First-principles data

[r²SCAN] Ti2TaSn in No. 225: length of lattice vector a = 6.567 Å, mass density = 9.275 g/cc, mean NN distance = 2.843 Å
[HSE] Ba2Au3Ga in No. 25: electronic density of states near the Fermi level (within about 0.2 eV) = 0.474 states/eV per atom, Hill shear modulus = 17.32 GPa, modulus of elasticity (Hill average) = 45.99 GPa, Poisson's ratio (Voigt–Reuss–Hill average) = 0.328, polycrystalline longitudinal sound velocity = 2.732 km s⁻¹, isotropic aggregate VS = 1.383 km s⁻¹
[CHGNet 0.3.0 (machine-learned potential)] AlB3P4 in No. 8, biaxial ε∥ = +0.8%, (010) plane: atomic volume = 13.7 Å³ per atom
[GW (G₀W₀@HSE06)] Al3InP2Sb2 in No. 8: calculated energy band gap = 1.38 eV
[GGA-PBEsol] chalcopyrite CuGaSe2 in No. 122, biaxial ε∥ = +0.5%, (100) plane: lowest Γ-point phonon frequency excluding acoustic modes (imaginary reported as negative) = 63.72 1/cm
[HISS] AcLuSe3 in No. 63: isotropic aggregate VS = 2.129 km s⁻¹, elastic-constant Debye temperature TD = 232.8 K
[PBEsol+D3(BJ)] rhombohedral LaAlO3, biaxial ε∥ = -3%, (0001) plane: E(ε) − E(0) = 29.37 meV per atom, average in-plane normal stress (+ tensile, − compressive) = -15.50 GPa
[r2SCAN+SOC] Sc3HfAl8 in No. 156: electronic density of states near the Fermi level (within about 0.4 eV) = 0.494 states/eV per atom